{"compound": "O5TaV", "space_group": "Pnma", "system": "Pd dopant on a vanadium site, 1-in-4 replacement", "method": "DFT-HSE06", "remark": "doubtful: it includes the strain energy of another functional's geometry", "substitution energy E_sub [eV]": 12.39}
{"compound": "Cu2Al2S3Te", "space_group": "C2", "system": "As substituting for Te, 1 in 4", "method": "DFT-PBEsol", "remark": "doubtful", "substitution energy E_sub [eV]": 0.75}
{"compound": "AgO6Sr2W", "space_group": "C2/m", "system": "Ca dopant on a Sr site, 1-in-6 replacement", "method": "DFT-r2SCAN", "substitution energy E_sub [eV]": 0.09}
{"compound": "LaAuS2", "space_group": "Pbcm", "system": "Cl substituting for S (5-fold site), 1 in 16", "method": "r2SCAN+rVV10", "remark": "doubtful: it includes the strain energy of another functional's geometry", "substitution energy E_sub [eV]": 0.40}
{"compound": "tetragonal SrTiO3", "space_group": "I4/mcm", "system": "Ag substituting for Ti, 1 in 8", "method": "DFT-r2SCAN", "substitution energy E_sub [eV]": 11.77}
{"compound": "Rh3W", "space_group": "P6_3/mmc", "system": "In dopant on a W site, 1-in-6 replacement", "method": "r2SCAN+SOC", "remark": "doubtful: it includes the strain energy of another functional's geometry", "substitution energy E_sub [eV]": 0.09}
{"compound": "CdMn2Br6", "system": "Se substituting for Br in a sheet, 1 in 24", "method": "DFT-PBEsol", "substitution energy E_sub [eV]": 1.46}
{"compound": "ordered In0.25Ga0.75Te", "space_group": "P6_3mc", "system": "Zn dopant on a Ga site (site 1 of 3), 1-in-18 replacement", "method": "r2SCAN+D3(BJ)", "substitution energy E_sub [eV]": 0.41}
{"compound": "NiY2Zn", "space_group": "Fm-3m", "system": "Cu dopant on a Ni site, 1-in-8 replacement", "method": "DFT-r2SCAN", "substitution energy E_sub [eV]": 0.16}
{"compound": "Sn2Ta", "space_group": "P3_212", "system": "Ge dopant on a Sn site, 1-in-18 replacement", "method": "DFT (LDA)", "remark": "doubtful: it includes the strain energy of another functional's geometry", "substitution energy E_sub [eV]": -0.24}
{"compound": "HfMoPt4Si6", "space_group": "Pm", "system": "Al substituting for Si (next to 2 Hf, 2 Mo and 2 Pt), 1 in 12", "method": "rev-vdW-DF2", "remark": "doubtful: it includes the strain energy of another functional's geometry", "substitution energy E_sub [eV]": 0.48}
{"compound": "ordered PbSe0.5Te0.5", "space_group": "Pmm2", "system": "P dopant on a Se site, 1-in-8 replacement", "method": "DFT-PBEsol", "substitution energy E_sub [eV]": 1.89}